Compound; Space group; Theory; Density of states at the Fermi level [per eV per atom]
GdIrGe₂; Immm, orthorhombic; DFT-r2SCAN; 0.30